Computed values

crystal & case & theory & remark & result \\
\hline
the gas-phase dissociative ionization e⁻ + SiF(OH)3 → SiF(OH)2⁺ + OH + 2 e⁻ & - & PBE0-D3(BJ)//ωB97X-D3(BJ) & not checked against measurements & thermodynamic threshold (T = 0 K) 13.18 eV \\
fluorinated m-HfO$_{2}$(-111) (18.3 F/nm²) with adsorbed N$_{2}$O & coverage 0.76 per nm², intact & r²SCAN+rVV10 & not checked against measurements; the surface is metastable, as it has a lower form & E$_{ads}$ (negative for stable adsorption) -0.38 eV \\
gaseous HfO2 & name: hafnium dioxide & binary-encounter-Bethe (BEB) theory on Hartree-Fock orbitals with an ωB97M-V threshold & not checked against measurements; Hartree-Fock's electronic state may differ from DFT's & total ionization cross section at an incident electron energy of 10 eV 0.0847 Å²; total ionization cross section at an incident electron energy of 12 eV 0.460 Å²; total ionization cross section at an incident electron energy of 15 eV 1.70 Å²; total ionization cross section at an incident electron energy of 20 eV 3.51 Å²; total ionization cross section at an incident electron energy of 30 eV 5.68 Å²; total ionization cross section at an incident electron energy of 50 eV 7.50 Å² \\
SiO$_{2}$ on polar-face GaN & N atom (bonded to 1 Si at 1.89 Å and 3 Ga at 1.92 to 2.06 Å; 3.0 Å from the defect's centre; 0.3 Å into the GaN from the interface at the N face (000-1) of GaN) at interstitial H (charge +1; 2.5 Å into the GaN from the interface at the N face (000-1) of GaN) in a stack & HSE06 & one small model of the interface & ground-state N partial charge from intrinsic atomic orbitals -0.87 e \\
4H-SiC(0001), with one H on each top Si atom & surface Si atom (bonded to 3 C, and to F of the adsorbate; 0.1 Å below the adsorbate-free surface's top heavy atom) beside reacted XeF2 (split into Xe (with no bond to the surface), HF (with H from the slab, with no bond to the surface) and F (on Si)), coverage 1.02 per nm² & HSE06 ΔSCF on r²SCAN+rVV10 geometries & its lab check passed, but had no case like this; other products may be lower & Si 2p3/2 XPS binding energy referred to the vacuum level of the surface before adsorption and calibrated to a single measured peak 106.46 eV; Si 2p3/2 CLS relative to the substrate component 0.82 eV \\
aqueous half-reaction [MoOF3(H2O)2] + e⁻ ⇌ [MoF3(OH)2(H2O)]⁻ & - & r²SCAN-D4/SMD//B3LYP-D4 with 12 explicit outer waters & the method's mean absolute error on like measurements is 0.30 V & E° vs SHE -0.78 V \\
Σ3 (111)[1-10] symmetric tilt CSL boundary in CsCl-type NiAl with Ni substituted by Ti & one solute atom per 0.57 nm² & PBEsol & not checked against measurements & ΔW$_{sep}$ per solute atom (Rice-Wang), solute at the most stable site of either fracture surface, negative for embrittlement -0.66 eV \\
Cu(111) (clean surface) & MoO2Cl2 adsorbed on a full inhibitor layer of butanethiol (bound by BuSH → C4H9S* + ½ H2; 6.1 per nm²), 1.48 nm² cell & optB88-vdW//r²SCAN+rVV10 & not checked against measurements & energy of molecular adsorption, with negative values meaning bound -0.64 eV \\
gas-phase ion-pair formation e⁻ + GaMe2(SiCl3) → GaMe(SiCl3)⁺ + CH3⁻ + e⁻ & - & ωB97M-V//ωB97X-D3(BJ) & not checked against measurements & thermodynamic threshold (T = 0 K) 9.54 eV \\
an O vacancy near the interface of amorphous ZrO2 on amorphous SiO2 & 1.2 Å into the amorphous ZrO2 from interface 1, total charge 0, reaction: the O vacancy + H2 → 2 H on its cations & r²SCAN+rVV10 & one path at one site in one model; the bonds that change differ from those named; the H2 is bound to the site; may include a change elsewhere in the stack; not checked against measurements & initial-state energy relative to the isolated neutral site and gas-phase H$_{2}$ 0.25 eV; apparent activation energy relative to the separated neutral site and gas-phase H$_{2}$ 0.32 eV; relative energy of the final state (zero: separated neutral site and H$_{2}$ gas molecule) -1.32 eV \\
wurtzite AlN with 4.17% Be and 4.17% Zr on the cation sublattice & stress-free, one quasi-random Al44Be2Zr2N48 cell & r²SCAN+rVV10 & - & mean Born effective charge of N, ⊥ c -2.57 e; average Born effective charge of N along the c axis -2.74 e \\
gas-phase dissociative ionization e⁻ + IrCp(CO)(OH2) → IrCp(OH2)⁺ + CO + 2 e⁻ & - & ωB97M-V//ωB97X-D3(BJ) & not checked against measurements; far from the other functionals & thermodynamic threshold (T = 0 K) 8.38 eV \\